First-principles data

[r2SCAN] TaMo2AlB4 (Pmmm): incompressibility = 274 GPa
[r2SCAN] Cr8GaGe3C4 (P-6m2): incompressibility = 153 GPa
[r2SCAN] monoclinic N4 O2 Sc4 Zr1 (C2/m): incompressibility = 183 GPa
[r2SCAN+rVV10] cubic Ag1 At1 (Fm-3m): incompressibility = 41 GPa
[r2SCAN] Zn7Be7Se10S4 (Fdd2): incompressibility = 76 GPa
[r2SCAN+rVV10] tetragonal Cr1 Sb1 Yb1 (P4/nmm): incompressibility = 61 GPa
[r2SCAN] orthorhombic Co1 Ni9 Y2 (Immm): incompressibility = 162 GPa
[r2SCAN+rVV10] ZrSeS (P21/m): incompressibility = 34 GPa
[PBEsol] trigonal Cu2 Ni1 Pd3 (P-3m1): incompressibility = 191 GPa
[PBEsol] TcMn6Os (P-6m2): incompressibility = 326 GPa
[r2SCAN+rVV10] Cr2Se2S (C2/c): incompressibility = 68 GPa
[PBEsol] Nd3Lu3CrSbTe (P-6): incompressibility = 60 GPa
[r2SCAN] rhombohedral N1 O5 Sc1 Y2 Zr1 (R3m): incompressibility = 170 GPa
[r2SCAN+U] tetragonal O4 Ru1 Ti1 (I4₁/a): incompressibility = 252 GPa
[r2SCAN] Cd2CoO4 (Fddd): incompressibility = 114 GPa
[r2SCAN+U+rVV10] monoclinic Hf1 Mn2 O9 Si2 (Cm): incompressibility = 75 GPa
[r2SCAN] cubic Fe1 Ru1 Si1 Tc1 (F-43m): incompressibility = 267 GPa
[r2SCAN] hexagonal C2 N1 Re4 W1 (P-6m2): incompressibility = 417 GPa
[r2SCAN] trigonal Mg8 O9 V1 (P-3m1): incompressibility = 169 GPa
[r2SCAN+rVV10] orthorhombic BiSbSe3 (Pnma): incompressibility = 30 GPa
[r2SCAN] tetragonal Al8 Fe3 Mn1 (P4₂/mnm): incompressibility = 122 GPa
[r2SCAN] MgHg2CoTe4 (I-42m): incompressibility = 42 GPa
[r2SCAN] monoclinic Mn1 O5 Ru1 Sr1 (C2): incompressibility = 87 GPa
[r2SCAN] tetragonal Ba1 I4 Rb2 (I-42d): incompressibility = 15 GPa